Task: estimate the DFT (r2SCAN) result for Fe3GeRh4 in Im-3m (elements: metals).
Answer: energy of the cheapest swap of two unlike atoms 0.15 eV

Q: What does DFT (r2SCAN) give for defect chalcopyrite cadmium selenogallate?
A: The energy of the cheapest swap of two unlike atoms is 0.58 eV.

Q: What does DFT (r2SCAN) give for NdCoGaH in P4/nmm?
A: The energy of the cheapest swap of two unlike atoms is 1.07 eV.

Q: What does DFT (r2SCAN) give for Cu2Te2Y7 in Imm2?
A: The energy of the cheapest swap of two unlike atoms is 1.27 eV.

Task: estimate the DFT (r2SCAN) result for Sc2SnTe4 in R-3m (elements: metals).
Answer: energy of the cheapest swap of two unlike atoms 0.20 eV

Q: What does DFT (r2SCAN) give for Mg2N2Sr in P-3m1?
A: The energy of the cheapest swap of two unlike atoms is 2.75 eV.

Q: What does r²SCAN+rVV10 give for In2GeSe in I-42d?
A: The energy of the cheapest swap of two unlike atoms is 1.50 eV.

Q: What does DFT (r2SCAN) give for CoNiSi in Pnma?
A: The energy of the cheapest swap of two unlike atoms is -0.05 eV.

Q: What does r²SCAN+rVV10 give for chalcopyrite copper aluminium ditelluride (elements: metals)?
A: The energy of the cheapest swap of two unlike atoms is 0.98 eV.

Task: estimate the DFT (r2SCAN) result for Pt2InSe3 in P-3m1.
Answer: energy of the cheapest swap of two unlike atoms 0.65 eV

Task: estimate the DFT (r2SCAN) result for AlIr2 in Pnma.
Answer: energy of the cheapest swap of two unlike atoms 1.01 eV

Q: What does DFT (r2SCAN) give for B20 manganese monogermanide?
A: The energy of the cheapest swap of two unlike atoms is 1.64 eV.

Q: What does DFT (r2SCAN) give for ordered Cd0.8Zn0.2Te in R3m?
A: The energy of the cheapest swap of two unlike atoms is -0.19 eV.

Q: What does DFT (r2SCAN) give for AlHf2Mn8Nb in P3m1?
A: The energy of the cheapest swap of two unlike atoms is -0.08 eV.

Task: estimate the DFT (r2SCAN) result for MgCdZn2Te4 in I-42m.
Answer: energy of the cheapest swap of two unlike atoms -0.06 eV

Q: What does DFT (r2SCAN) give for Tb2Pt9Ge3 in C2/c?
A: The energy of the cheapest swap of two unlike atoms is 1.07 eV.

Task: estimate the DFT (r2SCAN) result for Co5GaMn4 in P4/mmm.
Answer: energy of the cheapest swap of two unlike atoms -0.01 eV

Q: What does DFT (r2SCAN) give for GeMn2 in P6_3/mmc?
A: The energy of the cheapest swap of two unlike atoms is 1.55 eV.

Q: What does DFT (r2SCAN) give for ordered Ga0.5Al0.5N in Pna2_1 (elements: metals)?
A: The energy of the cheapest swap of two unlike atoms is 0.03 eV.

Task: estimate the r²SCAN+rVV10 result for Sc2SeSi in I4_1/amd (elements: metals).
Answer: energy of the cheapest swap of two unlike atoms 7.38 eV

Task: estimate the DFT (r2SCAN) result for GeSSc2 in R-3m (remark: another defect is cheaper).
Answer: energy of the cheapest swap of two unlike atoms 6.81 eV

Task: estimate the r²SCAN+rVV10 result for Bi3Pd2Sr2 in C2/m (elements: metals).
Answer: energy of the cheapest swap of two unlike atoms 0.59 eV

Task: estimate the DFT (r2SCAN) result for inverse perovskite AlNTi3.
Answer: energy of the cheapest swap of two unlike atoms 1.55 eV

Task: estimate the r²SCAN+rVV10 result for kesterite Ag2SnTe4Zn.
Answer: energy of the cheapest swap of two unlike atoms 0.34 eV

Task: estimate the r²SCAN+rVV10 result for Ag2BInSe4 in I-4.
Answer: energy of the cheapest swap of two unlike atoms 0.67 eV

Q: What does r²SCAN+rVV10 give for AsInTeZn in Pmn2_1 (elements: metals)?
A: The energy of the cheapest swap of two unlike atoms is 0.34 eV.

Q: What does DFT (r2SCAN) give for B2Co5MnTi2 in P4/mbm?
A: The energy of the cheapest swap of two unlike atoms is 0.40 eV.

Q: What does DFT (r2SCAN) give for Hf3MgN4 in Pm-3m?
A: The energy of the cheapest swap of two unlike atoms is 0.73 eV.

Task: estimate the DFT (r2SCAN) result for Co2FeGa in Fm-3m.
Answer: energy of the cheapest swap of two unlike atoms 0.58 eV

Q: What does DFT (r2SCAN) give for KTmO2 in R-3m?
A: The energy of the cheapest swap of two unlike atoms is 3.83 eV.

Q: What does DFT (r2SCAN) give for ordered Sr0.5Ca0.5Zn in Pmc2_1?
A: The energy of the cheapest swap of two unlike atoms is -0.01 eV.

Task: estimate the DFT (r2SCAN) result for L12 FePt3 in Pm-3m.
Answer: energy of the cheapest swap of two unlike atoms 1.01 eV